Calculated properties

single adatom of Ru on Cu(111) with one quarter of its top-layer sites taken by Mn | RPBE (remark: not checked against measurements; the program warned about an electronic state; functionals disagree on its spin; the added element's arrangement is assumed) | surface migration energy by the hopping mechanism, easiest direction: 0.189 eV
isolated Ru adatom on Mo(100) | RPBE (remark: the same calculation in r2SCAN+rVV10 missed its lab check on barriers) | surface migration energy by the hopping mechanism, easiest direction: 1.071 eV | hopping diffusion barrier along the second easiest direction: 1.074 eV | activation energy for adatom exchange with a surface atom: 1.148 eV